Pca2₁ HfO$_{2}$ with 6.25% Er on cation sites, compensated by vacancies on 1.56% of O sites (zero stress, one Hf$_{30}$Er$_{2}$O$_{63}$ SQS supercell, coherent switching, oxygen moving across the cation planes, Pbcm pathway) was studied in LDA (remark: not checked against measurements), where its ΔE$_{sw}$ (switching barrier) equals 163.0 meV per formula unit, its relative energy of the reversed state (initial state = 0, dopants not redistributed) equals 2.6 meV per formula unit and its spontaneous polarisation along c, taken as half the switched charge equals 66.9 μC/cm².